HfTiSe4 (P2/m) was studied in N12 (remark: doubtful: it includes the strain energy of another functional's geometry), where its enthalpy of mixing ΔH_mix from the P3̄m1 end members HfSe₂ and TiSe₂ equals 19.51 meV atom⁻¹. ordered Hf₀.₇₅Ti₀.₂₅Se₂ (#164) was studied in r2SCAN+D3(BJ), where its enthalpy of mixing ΔH_mix from the P3̄m1 end members HfSe₂ and TiSe₂ equals 11.29 meV atom⁻¹. ordered Hf₀.₂₅Ti₀.₇₅Se₂ (#164) was studied in PET-OMAD-S (machine-learned potential) (remark: doubtful: it includes the strain energy of another functional's geometry), where its enthalpy of mixing ΔH_mix from the P3̄m1 end members HfSe₂ and TiSe₂ equals 13.50 meV atom⁻¹.